First-principles data

r2SCAN gives Cu<sub>8</sub>AgPd<sub>5</sub>In<sub>6</sub>Sn<sub>4</sub> (Pm) (remark: doubtful: the cell and its end members may not have kept one structure) an energy of mixing from Cu4Ag3In3Sn2 and Cu4Pd3In3Sn2 in the R3m structure of -2.823 meV/atom.